Formula & Symmetry & Case & Method & Remark & Only stable charge state [e] \\
\hline
2H-MoS2 & P63/mmc & Nb on Mo's site next to Se on S's site & HSE & shallow levels aren't counted & -1 \\